Computed values

Task: estimate the mBEEF result for In2Al2PAs3 (Cmmm) (at 2 GPa).
Answer: DOS within ~0.2 eV of E_F 0.424 states/eV per atom

Q: What does LDA give for CmPt2 (Fd-3m) (at 12 GPa) (remark: without LO-TO splitting)?
A: The ω_max(Γ) is 270 cm-1.

Task: estimate the HSE06 result for VMo2TaSe8 (P3m1).
Answer: total magnetic moment per atom 0.13 μB/atom

Task: estimate the MACE-MPA-0 (machine-learned potential) result for SmScP2 (R-3m).
Answer: lowest optical-branch frequency at the BZ center (negative for an imaginary mode) 145.2 cm-1

Task: estimate the mBEEF result for Cr3Fe5 (Cmmm) (+2% biaxial strain in the (001) plane, other dimensions held) (remark: doubtful).
Answer: DOS within ~0.2 eV of E_F 0.753 states/eV per atom, near-E_F spin polarization -36.99 % and maximum local spin moment 2.813 μ_B

Task: estimate the r2SCAN+D3(BJ) result for C4H9NO2Se (P-1).
Answer: largest C–ligand distance in the first coordination shell 1.258 Å

Q: What does r2SCAN give for LuPt5 (P6/mmm)?
A: The volume is 17.9 Å3/atom.

Q: What does r2SCAN give for HfNbCS (P3m1)?
A: The ΔE_f is -1.27 eV/atom.

Task: estimate the PBEsol result for LiNaTa2Se6 (Amm2).
Answer: hole effective mass (harmonic mean over directions) 0.697 m_e

Q: What does PBEsol give for WAlSe4 (Pmmm)?
A: The volume is 21.7 Å3/atom.

Q: What does r2SCAN give for CaMnAlIn2 (P4/mmm) (remark: not the ground state; doubtful)?
A: The DOS within ~0.2 eV of E_F is 0.253 states/eV per atom.

Q: What does PBEsol give for ZnCd5S2Te4 (P3m1)?
A: The volume is 29.9 Å3/atom.